First-principles data

According to GFN1-xTB (tight binding), zinc blende InP [#216] (uniaxial [110] strain of -1.5%, laterally clamped) has a strain energy of 2.017 meV atom⁻¹ and a uniaxial stress (tension positive) of -1.641 GPa.

According to DFT (r2SCAN), K2TaNbO6 [C2] has a volume of 15.8 Å³/atom.

At the DFT (r2SCAN) level, orthorhombic Mg2Sb3AsO12 [#35] shows a volume of 10.7 Å³/atom.

At the DFT-PBEsol level, trigonal cerium yttrium scandium oxide (Ce2YScO6) [#156] shows a volume of 13.5 Å³/atom.

At the SevenNet-0 (machine-learned potential) level, tetragonal barium lead tin oxide (BaPbSn2O6) [#121] (ε_biax = -1.5% in the (001) plane) shows a strain energy of 5.253 meV atom⁻¹ and a mean in-plane stress σ_∥ (positive = tensile) of -3.912 GPa.

At the GLLB-SC level, rhombohedral yttrium oxide (Y2O3) [#167] (ε_biax = -0.75% in the (0001) plane) shows a hole effective mass (harmonic mean over directions) of 2.041 m₀.

At the MS2 level, tetragonal potassium cadmium arsenide (K5Cd2As3) [#139] (remark: doubtful: it includes the strain energy of another functional's geometry) shows a formation energy from the elements of -0.24 eV/atom.

At the PET-OMAD-S (machine-learned potential) level, Cu3AsP2Cl2 [Fmm2] shows a volume of 19.0 Å³/atom.

At the HSE06@PBE level, AlB2N3 [Cm] (+1.2% shear strain between [010] and [100]) shows a calculated lowest direct bandgap of 4.620 eV.

At the DFT-PBEsol level, a two-dimensional crystal of Hf4P2Se3OCl2 shows an average nearest-neighbor distance ⟨d_NN⟩ of 2.403 Å, a z_max − z_min of the atomic positions of 3.213 Å, an a-axis lattice constant of 7.149 Å, a b-axis length of 12.46 Å and an O-site bond length averaged over the 3 nearest neighbours of 2.119 Å.

According to DFT (r2SCAN), tetragonal hafnium cobalt nickel silicide (HfCoNiSi2) [#119] has an average DOS within approximately ±0.2 eV of the Fermi level of 0.716 states/eV per atom.

According to optB88-vdW, Ni4ZnPb [P-6m2] (remark: doubtful) has an average DOS within approximately ±0.2 eV of the Fermi level of 0.660 states/eV per atom.